Simulation summary

With r²SCAN+rVV10, we obtain for Cs2RbAlCl6 [Fm-3m] a mass per unit volume of 3.18 g/cc, a formation energy with respect to competing phases of 15 meV atom⁻¹ and an atomisation energy per atom of 3.60 eV atom⁻¹.

With DFT (r2SCAN), we obtain for Tl2SrS2 [R-3m] a theoretical minimum direct band gap of 1.94 eV.

With DFT (r2SCAN), we obtain for Li3Be2I7 [C2] a formation energy from the elements of -1.0 eV atom⁻¹.

With a learned potential, at 300 K with vibrations, on a structure that the potential relaxed and DFT didn't, we obtain for Mo3Te2Br2 [R3] a MLIP atomic volume at room temperature with phonon contributions of 24.76 Å³/atom.